At the r2SCAN+U level, rhombohedral TlFe(SO4)2 (R-3) shows an atomic volume of 14.0 Å³/atom.
According to r2SCAN+rVV10 shifted to the HSE06 gap, monoclinic AlI2Cl (Cm) has a principal index of refraction at λ = 589 nm with vibration direction 50° from c of 1.90, a b-axis refractive index at 589 nm of 1.99 and a refractive index at 589 nm in a direction 24° from the a axis of 2.00.
According to r²SCAN, tetragonal Ag2SbO4 (P4122) has a magnetization M of 0.00 μB/atom.
According to r2SCAN+U, tetragonal RaLaNiRuO6 (I-4) has an average Bader charge of Ra of 1.62 e, an average Bader charge of La of 2.18 e, an average Bader charge of Ni of 1.36 e, an average Bader charge of Ru of 2.04 e and an average Bader charge of O of -1.20 e.
At the r²SCAN level, triclinic ZnAl2SeS3 (P1) shows a shortest Al–S distance of 2.26 Å, a shortest Zn–S distance of 2.35 Å and a shortest Al–Se distance of 2.38 Å.
At the r2SCAN+U level, triclinic CaMn2(P2O7)2 (P1) shows a shear modulus μ of 38.0 GPa, a Young's modulus of elasticity of 95.1 GPa, a lateral contraction ratio ν of 0.25, a density of 3.25 g/cm^3, a bulk modulus of elasticity of 47.2 GPa and an A^U of 2.8.
At the r2SCAN+U level, triclinic Sr3LaMn2Ti2O12 (P1) shows a formation enthalpy of -3.12 eV atom⁻¹.
According to r²SCAN, HfNiIrGa (I-4m2) has a bulk modulus of 201 GPa.
According to r2SCAN+rVV10, NaCl-type thulium antimonide has a formation enthalpy of -1.33 eV atom⁻¹.
According to r2SCAN+U shifted to the HSE06 gap, triclinic BaFe(BO3)2 (P-1) has a refractive index at 589 nm in a direction 29° from the a axis of 1.81, a principal index of refraction at λ = 589 nm with vibration direction 20° from c of 1.59 and a real part of the refractive index at 589 nm with the electric field 61° off the b axis of 1.92.
At the r2SCAN+U level, rhombohedral UCmO4 (R-3m) shows an atomic volume of 13.5 Å³/atom.
According to r²SCAN, tetragonal YNi3Si (P4mm) has an average Bader charge of Y of 1.75 e, an average Bader charge of Ni of -0.60 e and an average Bader charge of Si of 0.05 e.